Computed values

An O atom (neighbours Ga at 1.80 Å (which has 4 O), Zn at 2.07 Å (5 O), In at 2.12 Å (5 O)) in amorphous indium gallium zinc oxide with an atomic ratio of In:Ga:Zn = 2:1:1 (defect-free, quenched sample 6, 1 eV broadening, energy scale calibrated to ZnO's measured peak) was studied in LAK with a full core hole on r2SCAN geometries (remark: such values missed their lab check; a learned potential made the glass), where its O K-edge onset energy (σ = 0.25 Mb) equals 531.73 eV, its center of gravity of the O K-edge absorption from 528 to 548 eV equals 538.21 eV, its photon energy of the 1st of 2 absorption maxima at the oxygen K edge equals 534.3 eV and its energy of the 2nd of 2 maxima in the oxygen K-edge X-ray absorption spectrum equals 538.3 eV.